Simulation summary

Ba₄CdGa [P4/mmm, tetragonal] | r2SCAN | D_calc 4.43 g/cm3 | cohesive energy per atom 2.30 eV/atom
Na2PdC2 [P-3m1] | r2SCAN | D_calc 3.27 g/cm3 | decomposition energy ΔEd (compound minus competing phases) 22 meV per atom | cohesive energy per atom 4.33 eV/atom
Ca₃GeTe₄ [R3m, rhombohedral] | r²SCAN+rVV10 | D_calc 4.64 g/cm3 | decomposition energy ΔEd (compound minus competing phases) 26 meV per atom | cohesive energy per atom 4.03 eV/atom
KCN (potassium cyanide) [Imm2, orthorhombic] | r2SCAN | D_calc 1.59 g/cm3 | decomposition energy ΔEd (compound minus competing phases) 123 meV per atom | cohesive energy per atom 4.79 eV/atom; vs expt.: KCN (cubic, Fm-3m): density = 1.52 g/cm³ (298 K)
CsIBr₂ (cesium dibromoiodide) [R-3m, rhombohedral] | r2SCAN | D_calc 4.27 g/cm3 | decomposition energy ΔEd (compound minus competing phases) -39 meV per atom | cohesive energy per atom 2.27 eV/atom; vs expt.: CsIBr2 (phase not stated): density = 4.25 g/cm³ (orthorhombic)
Nb₅W [Cmmm, orthorhombic] | r2SCAN | D_calc 10.20 g/cm3 | decomposition energy ΔEd (compound minus competing phases) 5 meV per atom | cohesive energy per atom 6.70 eV/atom | N(EF) 1.18 per eV per atom
inverse perovskite Ba₃GeO [Pnma, orthorhombic] | r²SCAN+rVV10 | D_calc 5.45 g/cm3 | decomposition energy ΔEd (compound minus competing phases) -34 meV per atom | cohesive energy per atom 4.28 eV/atom
NaNi₂As₂ [R-3, rhombohedral] | r²SCAN+rVV10 | D_calc 4.83 g/cm3 | cohesive energy per atom 3.71 eV/atom | N(EF) 0.53 per eV per atom
TlCuTe [P2₁3, cubic] | r2SCAN | D_calc 7.87 g/cm3 | cohesive energy per atom 2.92 eV/atom
Y₄NiCu₃Si₄ [P-6m2, hexagonal] | PBEsol | D_calc 5.54 g/cm3 | N(EF) 0.28 per eV per atom
CaHgOCl₂ [C2/m, monoclinic] | r²SCAN+rVV10 | D_calc 4.91 g/cm3 | cohesive energy per atom 3.55 eV/atom
BaNbO₂N [Pmc2₁, orthorhombic] | PBEsol | D_calc 6.55 g/cm3
NaGaS₂ [I4/mcm, tetragonal] | r²SCAN+rVV10 | D_calc 3.31 g/cm3 | cohesive energy per atom 3.68 eV/atom
Pt₂CuB [Cmcm, orthorhombic] | r2SCAN | D_calc 15.48 g/cm3 | decomposition energy ΔEd (compound minus competing phases) -12 meV per atom | N(EF) 0.25 per eV per atom
RbTl₂F₃ [I4/mmm, tetragonal] | r²SCAN+rVV10 | D_calc 7.19 g/cm3 | cohesive energy per atom 3.56 eV/atom
AgIn₂Se₃I [P1, triclinic] | r²SCAN+rVV10 | D_calc 5.50 g/cm3 | decomposition energy ΔEd (compound minus competing phases) 38 meV per atom | cohesive energy per atom 3.10 eV/atom
YZn₂ [Imma, orthorhombic] | r²SCAN+rVV10 | D_calc 6.25 g/cm3 | decomposition energy ΔEd (compound minus competing phases) -52 meV per atom | cohesive energy per atom 3.02 eV/atom | N(EF) 0.53 per eV per atom
BaSrNb₂O₆ [Fm-3m, cubic] | PBEsol | D_calc 6.35 g/cm3 | N(EF) 0.23 per eV per atom
RaSCl6 [R-3m] | r²SCAN+rVV10 | D_calc 3.80 g/cm3 | decomposition energy ΔEd (compound minus competing phases) 76 meV per atom | cohesive energy per atom 2.80 eV/atom
K2SiO3 [Cmcm] | r²SCAN+rVV10 | D_calc 2.63 g/cm3 | cohesive energy per atom 5.09 eV/atom; vs expt.: K2SiO3 (orthorhombic): density = 2.417 g/cm³
SrGe₂ (strontium digermanide) [P-3m1, trigonal] | r2SCAN | D_calc 5.08 g/cm3 | decomposition energy ΔEd (compound minus competing phases) -46 meV per atom | cohesive energy per atom 3.76 eV/atom | N(EF) 0.09 per eV per atom
NbReO₆ [I4, tetragonal] | r²SCAN+rVV10 | D_calc 5.74 g/cm3 | cohesive energy per atom 6.17 eV/atom
IrBe₃ [P6₃/mmc, hexagonal] | r2SCAN | D_calc 9.58 g/cm3 | cohesive energy per atom 5.08 eV/atom | N(EF) 0.26 per eV per atom
Hg₃SiS₂F₆ [P-3m1, trigonal] | vdW-DF-cx | D_calc 6.25 g/cm3; vs expt.: Hg3SiS2F6 (α, orthorhombic): density = 6.57 g/cm³ (direct experimental density)
VO(PO₄) (vanadyl phosphate) [C2/m, monoclinic] | r²SCAN+rVV10 | D_calc 3.14 g/cm3 | cohesive energy per atom 5.68 eV/atom
IrSi₃ (iridium trisilicide) [P6₃/mmc, hexagonal] | r2SCAN | D_calc 7.66 g/cm3 | decomposition energy ΔEd (compound minus competing phases) 657 meV per atom | cohesive energy per atom 5.07 eV/atom | N(EF) 0.46 per eV per atom; vs expt.: density = 8.45 g/cm³ (hexagonal, AsNa3 type)
RaPoO3 [R3c] | r²SCAN+rVV10 | D_calc 9.04 g/cm3 | decomposition energy ΔEd (compound minus competing phases) -59 meV per atom | cohesive energy per atom 4.53 eV/atom
Pt₂Zn [I4/mmm, tetragonal] | r2SCAN | D_calc 17.37 g/cm3 | decomposition energy ΔEd (compound minus competing phases) 17 meV per atom | cohesive energy per atom 4.71 eV/atom | N(EF) 0.37 per eV per atom
Li2AgBr3 [P-3m1] | r2SCAN | D_calc 4.55 g/cm3 | decomposition energy ΔEd (compound minus competing phases) 15 meV per atom | cohesive energy per atom 2.97 eV/atom
NaSbBr2F2 [P-1] | r2SCAN | D_calc 4.21 g/cm3 | decomposition energy ΔEd (compound minus competing phases) 20 meV per atom | cohesive energy per atom 3.20 eV/atom
NbZn₂Ga [I4/mmm, tetragonal] | r2SCAN | D_calc 7.79 g/cm3 | cohesive energy per atom 3.17 eV/atom | N(EF) 0.387 per eV per atom
KNbO₃ (potassium niobate) [Amm2, orthorhombic] | r2SCAN | D_calc 4.59 g/cm3 | cohesive energy per atom 5.94 eV/atom; vs expt.: density = 4.62 g/cm³ (distorted perovskite)